DFT results

When charge-compensated Mo-doped monoclinic Hf₀.₅Zr₀.₅O₂ (P21/c) with Mo on 12.5% of the metal sites and metal vacancies on 6.25% of the metal sites (fully relaxed Zr₁₄Hf₁₂Mo₄O₆₄ supercell, one special quasi-random structure) is calculated with r²SCAN+rVV10, the mean static relative permittivity at constant strain is 20.5, the minimum principal static dielectric constant (clamped, constant strain) is 16.5, the intermediate principal low-frequency dielectric constant at constant strain, ionic plus electronic is 22.5 and the greatest principal value of the static relative permittivity tensor at zero strain change is 22.7.

We ran optB88-vdW//rev-vdW-DF2 on the reaction Mo((CH3)3CN)* + O* → Mo(CH3C(CH2)(CH3)N)* + OH* on Mo(321) (remark: the same calculation in rev-vdW-DF2 missed its lab check) and found that its activation energy Ea (reference: reactants adsorbed separately) is 1.79 eV.